DFT results

Q: What does HISS give for the complex formed by silicon-site zirconium and an oxygen interstitial in alpha-quartz silicon dioxide (space group P3221) (total spin moment of 2 μB in the +2 charge state and 1 μB in the +1 charge state) (remark: it has rearranged away from the named sites; one vibration describes it poorly; from an extrapolated curve; such barriers missed their lab check, and real ones can be far lower)?
A: The Marcus activation energy for hole capture by the defect in charge state +1 is 0.09 eV.

Q: What does optB88-vdW//rev-vdW-DF2 give for the ALD surface step BH3* + Cl* → BH2* + HCl* on Mo(321) with 7.2 nm⁻² of preadsorbed Cl (periodic surface cell of 1.11 square nanometres) (remark: the same calculation in rev-vdW-DF2 missed its lab check on clean surfaces' barriers; the layer rearranges into a higher form than its reference, and a lower one may exist; it binds differently on the clean surface)?
A: The E_TS(covered) − E_TS(clean), both relative to the gas phase is 0.75 eV.

Q: What does r2SCAN meta-GGA give for interstitial germanium diffusion in titanium disilicide (TiSi2) (space group Cmcm) (setting with a shortest and b longest)?
A: The Bader atomic charge of germanium in the transition-state configuration is -0.79 e, the magnetic moment of Ge at the transition state is 0 μ_B, the relaxation volume ΔV_rel at the transition state is 23.7 Å3, the shortest Ge–Si separation in the transition-state geometry is 2.32 Å and the shortest Ge–Ti separation in the transition-state geometry is 2.51 Å.

Q: What does PBEsol on r²SCAN+rVV10 geometries give for a free-standing (001) film of 6 cation layers cut from monoclinic (P21/c) Hf0.5Zr0.5O2 (Hf and Zr in alternate planes, 2×1 cell, bare, doped with 2 La for Hf and 1 O vacancy per 53 Å² cell, dopants in the middle layers) (remark: not checked against measurements)?
A: The reaction energy for La doping that consumes hexagonal La2O3 and yields monoclinic HfO2 is 0.389 eV per La.

Task: estimate the rev-vdW-DF2 result for an ordered monolayer of the phosphonic acid C12H27O3P (R-PO(OH)2 → RPO3H* + H*, R = dodecyl, H* on a surface anion) on bare tetragonal SrTiO3(001), SrO-ended (molecules packed at 2.2 per nm², 2 to a cell) (remark: this kind of calculation missed its lab check; such changes were mostly too negative; protons moved, so the layer isn't quite the equation's product; includes a rearrangement of the surface).
Answer: vacuum level shift ΔE_vac on coating, excluding band bending 1.89 eV

Q: What does HSE06 hybrid DFT give for the complex formed by zirconium-site aluminum and hafnium-site tungsten in hafnium zirconate (HfZrO4) (space group Pc) (polar orthorhombic phase, Hf and Zr in alternate (001) planes, charge -2, spin 3/2, about C1 symmetry, nucleus: O with 1 Hf at 2.03 Å and 2 Zr at 2.03 to 2.14 Å, 2.89 Å from the atom with the most spin)?
A: The oxygen-17 hyperfine interaction tensor eigenvalue closest to zero is -6.25 MHz, the ¹⁷O A-tensor eigenvalue of intermediate magnitude is -6.28 MHz, the largest-magnitude principal value of the ¹⁷O hyperfine tensor is -8.73 MHz and the core spin-polarisation contribution to A_iso(¹⁷O) is 0.34 MHz.

Q: What does rev-vdW-DF2 give for the CH3NCHC(CH2)OH adsorbate on a Ni/Si-terminated NiSi(010) slab (bulk axes b < a < c) (remark: this method missed its lab check on binding energies)?
A: The Gibbs adsorption energy within the harmonic approximation at 200 °C and 10 Pa is -1.24 eV, the Gibbs adsorption energy within the harmonic approximation at 300 °C and 10 Pa is -0.93 eV and the Gibbs adsorption energy within the harmonic approximation at 400 °C and 10 Pa is -0.63 eV.

Q: What does DFT (PBEsol) give for interstitial sulfur diffusion in zinc-blende gallium(III) arsenide (space group F-43m) (path: the lowest for long-range travel, charge 0)?
A: The migration barrier is 0.70 eV.

Task: estimate the r²SCAN+rVV10 result for wurtzite Al0.67Sc0.33N with 16.7% Y on the cation sublattice (-1% biaxially strained (0001) film, disorder represented by a single Al24Sc16Y8N48 SQS, concerted polarization flip through the flat-layered hexagonal structure) (remark: not checked against measurements).
Answer: energy barrier for polarization reversal 224.8 meV per formula unit and E_reversed − E_initial (dopants fixed in place) -0.9 meV per formula unit

Task: estimate the r2SCAN meta-GGA result for a Ga atom (bonded to 4 O; 3.05 Å from the defect) at an O vacancy holding one H (charge +1; as H on metal; the missing O was bonded to 3 Ga; nearest metals Ga at 1.8 Å, Ga at 2.0 Å, Ga at 2.1 Å, Ga at 3.1 Å and Ga at 3.6 Å) in amorphous In-Ga oxide (In:Ga = 1:5) (remark: not checked against measurements; a learned potential made the glass; without the cell's charged background, about 0.2 eV higher per unit of positive charge; with the core hole its sign may differ).
Answer: initial-state contribution to the Ga 1s binding energy shift from the average over Ga atoms in the defect-free film 0.37 eV and initial-state gallium 1s core-electron binding energy minus that of the same atom without the defect 0.02 eV

Q: What does rev-vdW-DF2 give for CH3CH2CHC adsorbed on Al/Cu-terminated θ-CuAl2(101)?
A: The Bader charge on the adsorbate (net) is -1.41 e, the Δφ on adsorption at 1.41 nm² per adsorbate is -0.29 eV and the highest adsorbate normal-mode frequency (harmonic approximation) is 3013 cm⁻¹.

Task: estimate the rev-vdW-DF2 result for the band of the Hf-F stretch of F bonded to Hf and Mo (3 modes per cell) at the reacting site after the step O-H* + MoF6 → O-MoF5* + HF on hydroxyl-terminated monoclinic HfO2(-111) with 2.3 terminal and 2.3 bridged OH per nm² (slab model with a cell area of 1.3 nm²) (remark: such values missed their lab check in r2SCAN+rVV10; other bonds also changed, which the equation doesn't show; the product may have lower forms; less sure, as it couples to atoms that were held).
Answer: intensity-weighted band centre (harmonic) 454 cm⁻¹